Computed values

ZrSiN₂ [P4/mmm, #123] by DFT-PBEsol => lowest optical phonon at the zone centre (negative if imaginary) -364.3 cm⁻¹